{"compound": "IrMoO5", "space_group": "Amm2", "method": "PET-OMat-S (machine-learned potential)", "arithmetic mean of the Voigt and Reuss shear moduli [GPa]": 80.05, "Hill Young's modulus E_H [GPa]": 209.2}
{"compound": "Cu₃In₂ScO₆", "space_group": "C2/m", "method": "MACE-MPA-0 (machine-learned potential)", "arithmetic mean of the Voigt and Reuss shear moduli [GPa]": 34.40, "Hill Young's modulus E_H [GPa]": 93.84, "isotropic Poisson ratio (VRH)": 0.364, "longitudinal sound velocity v_l (polycrystalline) [km/s]": 5.380, "speed of sound (shear waves, polycrystal) [km/s]": 2.488, "elastic Debye temperature θ_D [K]": 346.4}